Calculated properties

Sc4Pd15Sn (space group P4/mmm) was studied in r2SCAN meta-GGA, where its imaginary dielectric function ε_2 (interband only) at 0.5 eV equals 48, its imaginary dielectric function ε_2 (interband only) at 0.75 eV equals 23, its imaginary dielectric function ε_2 (interband only) at 1 eV equals 14, its imaginary dielectric function ε_2 (interband only) at 1.25 eV equals 17, its imaginary dielectric function ε_2 (interband only) at 1.5 eV equals 21 and its imaginary dielectric function ε_2 (interband only) at 2 eV equals 25.